Computed values

Formula & Symmetry & Case & Functional & Result \\
\hline
YScIn2N4 & P2/m & (001) in-plane biaxial strain of +2.4%, no out-of-plane cell relaxation & r2SCAN meta-GGA & average nearest-neighbour interatomic distance 2.356 angstrom; minimum first-shell coordination distance d_min of N 2.326 angstrom; longest N–neighbour distance in the first coordination sphere 2.434 angstrom \\
WMoSn & I4/mmm & (001) in-plane biaxial strain of +1%, no out-of-plane cell relaxation & r2SCAN meta-GGA & average nearest-neighbour interatomic distance 2.756 angstrom; minimum first-shell coordination distance d_min of W 2.693 angstrom; longest W–neighbour distance in the first coordination sphere 3.228 angstrom \\
In4GeBi2S & I-42m & with the lattice vectors of In4GeSb2S & r2SCAN meta-GGA & average nearest-neighbour interatomic distance 2.681 angstrom; mean bond length between the Bi site and its 4 nearest neighbours 2.835 angstrom \\
Pt2Ge & I4/mmm & on the lattice of Pt2Si & r2SCAN meta-GGA & average nearest-neighbour interatomic distance 2.471 angstrom; mean bond length between the Ge site and its 8 nearest neighbours 2.471 angstrom \\